We ran r2SCAN+rVV10 shifted to the HSE06 gap on AlCrS3 in #36 and found that its calculated onset above band gap is 0.35 eV, its onset of direct absorption at 10 per μm is 2.89 eV, its direct absorption at 589 nm is 0.00 per μm and its efficiency of an ideal solar cell 0.5 μm thick by direct absorption is 10.9 %.

We ran r2SCAN+rVV10 shifted to the HSE06 gap on PaI2Br2 in #55 and found that its calculated onset above band gap is 0.14 eV, its onset of direct absorption at 10 per μm is 2.38 eV, its direct absorption at 589 nm is 0.00 per μm and its efficiency of an ideal solar cell 0.5 μm thick by direct absorption is 12.7 %.

We ran r2SCAN+rVV10 shifted to the HSE06 gap on Tl2CeBiS4 in #10 and found that its calculated onset above band gap is 0.24 eV, its onset of direct absorption at 10 per μm is 3.54 eV, its direct absorption at 589 nm is 3.3 per μm and its efficiency of an ideal solar cell 0.5 μm thick by direct absorption is 20.8 %.

We ran r2SCAN+U shifted to the HSE06 gap on LiNiGeO4 in #74 and found that its calculated onset above band gap is 0.40 eV, its onset of direct absorption at 10 per μm is 2.46 eV, its direct absorption at 589 nm is 0.00 per μm and its efficiency of an ideal solar cell 0.5 μm thick by direct absorption is 11.1 %.

When CdPuO4 in #65 is calculated with r2SCAN shifted to the HSE06 gap, the calculated onset above band gap is 0.00 eV, the onset of direct absorption at 10 per μm is 2.41 eV, the direct absorption at 589 nm is 0.00 per μm and the efficiency of an ideal solar cell 0.5 μm thick by direct absorption is 14.2 %.

When Rb2NdPuTe4 in #10 is calculated with r2SCAN+rVV10 shifted to the HSE06 gap (remark: 4f levels left out), the calculated onset above band gap is 0.24 eV, the onset of direct absorption at 10 per μm is 3.00 eV, the direct absorption at 589 nm is 0.66 per μm and the efficiency of an ideal solar cell 0.5 μm thick by direct absorption is 17.0 %.

We ran r2SCAN shifted to the HSE06 gap on Ba5Ge2N6 in #15 and found that its calculated onset above band gap is 0.32 eV, its onset of direct absorption at 10 per μm is 3.21 eV, its direct absorption at 589 nm is 0.00 per μm and its efficiency of an ideal solar cell 0.5 μm thick by direct absorption is 10.8 %.

When In3PS3 in #31 is calculated with r2SCAN+rVV10 shifted to the HSE06 gap, the calculated onset above band gap is 0.38 eV, the onset of direct absorption at 10 per μm is 3.35 eV, the direct absorption at 589 nm is 0.84 per μm and the efficiency of an ideal solar cell 0.5 μm thick by direct absorption is 17.8 %.